Computed values

AsBaMg2P [P4mm] was studied in HSE06, where its theoretical energy gap equals 1.8 eV.